We ran DFT-PBEsol on AlB2-type VB2 (+6.75% shear, axes [0001] and [11-20]) and found that its near-Fermi-level density of states (DOS, window half-width ≈ 0.2 eV) is 0.392 states/eV per atom, its mean Fermi velocity ⟨vF⟩ is 5.008 10⁵ m/s, its direction-averaged Drude plasma frequency is 6.134 eV, its ⟨ρλ⟩ (orientational average) is 7.139 10⁻¹⁶ Ω m², its ΔE vs. the undeformed cell is 26.44 meV/atom and its τ_shear is 16.48 GPa.
When VNb2C (space group P6_3/mmc) is calculated with DFT-PBE (remark: not the ground state), the near-Fermi-level density of states (DOS, window half-width ≈ 0.2 eV) is 0.837 states/eV per atom, the near-EF spin polarization is 8.18 % and the largest on-site spin moment is 1.310 Bohr magnetons.
When rock-salt LaSb (space group Fm-3m) (-2% isotropic strain within the (001) plane) is calculated with DFT (LDA) (remark: doubtful), the near-Fermi-level density of states (DOS, window half-width ≈ 0.2 eV) is 0.173 states/eV per atom.
When C54 NbSi2 is calculated with DFT-PBE, the near-Fermi-level density of states (DOS, window half-width ≈ 0.2 eV) is 0.331 states/eV per atom.
When AlZrC2 (space group R-3m) is calculated with PW91, the near-Fermi-level density of states (DOS, window half-width ≈ 0.2 eV) is 0.583 states/eV per atom and the mean Fermi velocity ⟨vF⟩ is 4.348 10⁵ m/s.
When cubic Laves phase YPt2 is calculated with DFT-PBEsol, the near-Fermi-level density of states (DOS, window half-width ≈ 0.2 eV) is 0.550 states/eV per atom, the direction-averaged Drude plasma frequency is 3.721 eV and the ⟨ρλ⟩ (orientational average) is 16.93 10⁻¹⁶ Ω m².
When SnH2 (space group I4/mmm) is calculated with WC, the near-Fermi-level density of states (DOS, window half-width ≈ 0.2 eV) is 0.222 states/eV per atom and the mean Fermi velocity ⟨vF⟩ is 10.77 10⁵ m/s.
When TaRuCo2 (space group P4/mmm) is calculated with DFT-PBEsol, the near-Fermi-level density of states (DOS, window half-width ≈ 0.2 eV) is 1.030 states/eV per atom, the mean Fermi velocity ⟨vF⟩ is 3.232 10⁵ m/s, the Hill-averaged shear modulus GH is 139.5 GPa, the Hill Young's modulus EH is 359.5 GPa, the C11 is 401.8 GPa and the C12 is 256.4 GPa.